Simulation summary

Task: estimate the DFT-r2SCAN result for trigonal Al3Ga2Zn4 in P3m1, no. 156.
Answer: average Zn Bader charge -0.14 e, average Ga Bader charge -0.17 e and average Al Bader charge 0.31 e

Task: estimate the r²SCAN+rVV10 result for triclinic C12H16ClN3O2S in P-1, no. 2.
Answer: principal component of the electric field gradient at the sulfur site 18.3 ×10²¹ V/m², (Vxx − Vyy)/Vzz at the S site 0.86, magnitude of CQ(S) 30.8 MHz, highest S NQR frequency 17.2 MHz, principal component of the electric field gradient at the chlorine site 35.1 ×10²¹ V/m² and (Vxx − Vyy)/Vzz at the Cl site 0.13